{"formula": "MgNi2Te3", "sg": "P6322", "xc": "HISS", "remark": "doubtful: the cell and its end members may not have kept one structure", "energy of mixing from MgTe and NiTe in the P63/mmc structure [meV/atom]": 204.7}